DFT results

formula; space group; case; theory; result
O6 Si2 Sn1; No. 21; +2% uniaxial deformation along [010]; DFT-PBEsol; "a 5.208 angstrom; lattice parameter b 9.725 angstrom; unit-cell edge length c 5.802 angstrom; density ρ 3.061 g/cc; mean NN distance 1.654 angstrom; shortest O nearest-neighbour distance 1.615 angstrom"
Li3 Mn1 Na2 O4; No. 41; -; PBE+U; largest local magnetic moment (spin contribution) 3.770 Bohr magnetons